{"compound": "PtZnGa", "space_group": "P6̄2m", "method": "PBEsol", "bulk elastic modulus [GPa]": 134}
{"compound": "Hf₃N", "space_group": "R3̄c", "method": "PBEsol", "lowest q = 0 optical phonon frequency ν_opt (minus sign if imaginary) [cm⁻¹]": 87.77, "ab-plane electron-phonon resistivity at 300 K [micro-ohm cm]": 79.58, "phonon resistivity ρ_ph parallel to c at T = 300 K [micro-ohm cm]": 40.08, "electron-phonon coupling constant λ": 0.494, "electron MFP at 300 K [nm]": 2.722}
{"compound": "ordered ZnS₀.₄Se₀.₂Te₀.₄", "space_group": "R3m", "system": "+1.5% uniaxial strain along [1-100]", "method": "Stillinger-Weber (force field)", "remark": "without LO-TO splitting", "highest optical phonon frequency at Γ [cm⁻¹]": 439}
{"compound": "SrLa₂O₂F₄", "space_group": "I4/mmm", "method": "SevenNet-0+D3(BJ) (machine-learned potential)", "remark": "doubtful: the cell is unstable against strain in DFT", "G_VRH [GPa]": 37.12, "Hill-averaged Young's modulus [GPa]": 98.53, "elastic tensor component C11 [GPa]": 148.5, "elastic tensor component C12 [GPa]": 30.61, "elastic tensor component C13 [GPa]": 85.43, "elastic tensor component C33 [GPa]": 204.2}
{"compound": "ScIr2Ga", "space_group": "Fm-3m", "method": "MS-B86bl", "D(E) averaged from about 0.2 eV below to about 0.2 eV above E_F [states/eV per atom]": 0.102}
{"compound": "MgAgF₄", "space_group": "I4/mcm", "method": "r2SCAN", "remark": "without LO-TO splitting", "highest optical phonon frequency at Γ [cm⁻¹]": 475}
{"compound": "SnSi₂CGe₂", "space_group": "I4̄m2", "method": "HSE06", "mean atomic volume [Å³ per atom]": 19.0}
{"compound": "Ta2MnRu", "space_group": "Fm-3m", "method": "revTPSS", "D(E) averaged from about 0.2 eV below to about 0.2 eV above E_F [states/eV per atom]": 0.864, "average band velocity magnitude at E_F [10⁵ m/s]": 3.107}
{"compound": "Ba2As", "space_group": "I4/mmm", "method": "PET-MAD-S 1.6 (machine-learned potential)", "lowest q = 0 optical phonon frequency ν_opt (minus sign if imaginary) [cm⁻¹]": 30.72}
{"compound": "NbZrTa₂Si₂", "space_group": "Fmm2", "system": "on the lattice of HfZrTa2Si2", "method": "PBEsol", "bulk resistivity at room temperature [micro-ohm cm]": 37.2}
{"compound": "ordered Ba₀.₂₅Sr₀.₅Ca₀.₂₅Te", "space_group": "P2/m", "system": "+1% biaxial strain in the (100) plane, other dimensions held", "method": "rev-vdW-DF2", "strain energy E_s [meV/atom]": 1.936, "average in-plane normal stress (+ tensile, − compressive) [GPa]": 0.810}
{"compound": "rhombohedral NiF₃", "space_group": "R3̄c", "method": "r2SCAN", "net magnetic moment μ [μB/atom]": 0.25}